Simulation summary

According to ωB97X-D3(BJ), gaseous Nb(O)H(OiPr)2⁻ (doublet, anion of: hydridodiisopropoxooxoniobium) has a Hirshfeld spin density on the terminal O of the central Nb atom of -0.01, a Hirshfeld spin density on the terminal H of the central Nb atom of 0.03, a lowest Hirshfeld spin population on one isopropoxo ligand of 0.05 and a highest Hirshfeld spin population on one isopropoxo ligand of 0.07.